{"formula": "Y2Ni2B2CN", "sg": "P4mm", "xc": "r²SCAN", "states at the Fermi level [per eV per atom]": 0.39}
{"formula": "SrGa2Sn", "sg": "#62", "xc": "r²SCAN", "states at the Fermi level [per eV per atom]": 0.25}
{"formula": "Mn2Fe2Ru", "sg": "#12", "xc": "r²SCAN", "states at the Fermi level [per eV per atom]": 0.60}
{"formula": "Ba2Ag3Sb5", "sg": "C2/c", "xc": "r²SCAN+rVV10", "states at the Fermi level [per eV per atom]": 0.37}
{"formula": "Co2Ni3Pt2", "sg": "C2/m", "xc": "r²SCAN", "states at the Fermi level [per eV per atom]": 0.73}
{"formula": "Zr5CuSb3", "sg": "P63/mcm", "xc": "r²SCAN", "states at the Fermi level [per eV per atom]": 0.48}
{"formula": "Ti3TaFe8", "sg": "#160", "xc": "r²SCAN", "states at the Fermi level [per eV per atom]": 0.61}
{"formula": "MgPtGa2", "sg": "Cmcm", "xc": "r²SCAN", "states at the Fermi level [per eV per atom]": 0.32}
{"formula": "MgNiIr4Ga2", "sg": "#123", "xc": "r²SCAN", "states at the Fermi level [per eV per atom]": 0.32}
{"formula": "Hf3Ti2Al4", "sg": "C2/m", "xc": "r²SCAN", "states at the Fermi level [per eV per atom]": 0.61}
{"formula": "PaCo2Ir", "sg": "P4/mmm", "xc": "r²SCAN", "states at the Fermi level [per eV per atom]": 0.53}
{"formula": "TiMo3N4", "sg": "Pm-3m", "xc": "r²SCAN", "states at the Fermi level [per eV per atom]": 0.55}
{"formula": "Hf2RuAu6", "sg": "C2/m", "xc": "r²SCAN", "states at the Fermi level [per eV per atom]": 0.36}
{"formula": "BaRh2Ga2", "sg": "#70", "xc": "r²SCAN", "states at the Fermi level [per eV per atom]": 0.061}
{"formula": "Sr6Ga3O", "sg": "#36", "xc": "r²SCAN", "states at the Fermi level [per eV per atom]": 0.34}
{"formula": "NiRh2ZnC", "sg": "#123", "xc": "r²SCAN", "states at the Fermi level [per eV per atom]": 0.13}